rev-vdW-DF2 predicts that the reaction Cu(Me-amd)* → Cu* + Me-amd* on Al-terminated θ-CuAl2(001) precovered with 6.2 C2H5 per nm² (1.46 nm² cell, Me-amd: N,N'-dimethylacetamidinate) (remark: the layer has a lower arrangement that the search missed; the barrier may be far too high, as the path may not begin at the reactant's lowest pose; the saddle has no imaginary mode on a rigid slab; the surface itself rearranges) has a dTS(Cu-N), breaking bond of 2.49 Å, a net Bader charge on the adsorbate in the activated complex of -1.86 e and a ΔE_ZPE‡ for the forward reaction of 0.02 eV.